rhombohedral GaS (gallium monosulfide) in R-3m, #166, nanosheet, 3-layer slab / PBEsol+D3(BJ) / EA 4.11 eV
(100) tetragonal PbSnSe2 surface in P4/nmm, #129, 4.3 Å thick film / SCAN / ionization energy 4.94 eV
alpha-Zr in P63/mmc, (0001) surface, 7.7 Å film / PBEsol+SOC / D(E) averaged from about 0.2 eV below to about 0.2 eV above EF 1.667 states/eV per atom
famatinite-type Cu3AsSe4, Si_As, site fraction 1/4 / DFT-PBE / D(E) averaged from about 0.4 eV below to about 0.4 eV above EF 0.427 states/eV per atom